First-principles data

* NaUBr6 (space group C2): r2SCAN+U mean Na Bader volume 9.9 Å³, mean U Bader volume 18.6 Å³, mean Br Bader volume 42.2 Å³
* Zn4MnSe5 (space group I-4, no. 82): r2SCAN+rVV10 electron DOS mass mde 0.18 m_0, effective density of states at the conduction band edge at 300 K 1.9e+18 cm^-3, splitting between the lowest CB and the next like-spin CB 0.62 eV, hole effective mass mh* 1.0 m_0, density-of-states mass md* for holes 2.2 m_0, Nv at 300 K 8.1e+19 cm^-3
* YRhIrB2 (space group I-4m2): r2SCAN unscreened plasma energy of the conduction electrons 5.02 eV, minimum unscreened plasma energy over polarizations 4.47 eV, energy of the lowest plasmon mode 10.98 eV, solar absorptivity of the opaque material 49 %, luminous transmittance T_lum for a 10 nm thin film 33 %, hyperbolic bandwidth 0.00 eV
* CuCmOS (space group P4/nmm, no. 129): r2SCAN total magnetic moment 0.00 μB per formula unit
* C18H17ClN2O2 (space group P-1, no. 2): r2SCAN+rVV10 electron effective mass m* 11.00 m_0
* Sc2CoNi (space group P4/mmm, no. 123): r2SCAN C_abs/V of a small sphere in water (400–700 nm) 15 μm²/μm³, C_abs/V of a small sphere in water (700–1350 nm) 8.7 μm²/μm³
* Rb4At3Br (space group Cmmm, no. 65): r2SCAN+rVV10 dNN(Rb–Br) 3.53 angstrom, dNN(Rb–At) 3.66 angstrom
* MgSi16O32 (space group P2/m, no. 10): r2SCAN+SOC r2SCAN-calculated gap including spin-orbit effects 2.82 eV